First-principles data

1. SiNF (Pca2$_{1}$, No. 29): optB86b-vdW calculated excess of a free layer's least direct gap over its band gap 0.00 eV, depth of a free layer's highest filled level below the vacuum's 8.46 eV, step in the vacuum level across a free layer 0.00 eV, calculated excess of a free layer's band gap over the crystal's 0.16 eV, net moment of a free layer 0 μB per nm²
2. hafnium carbodiimide (Hf(CN$_{2}$)$_{2}$) (C2/c, No. 15): GGA-PBE formation energy -0.50 eV per atom